Na2CdSiS2Se2 (Fmm2)
functional: HSE
calculated smallest direct gap: 2.679 eV

Cd2ScBiO6 (R3, rhombohedral)
functional: HSE
calculated smallest direct gap: 2.756 eV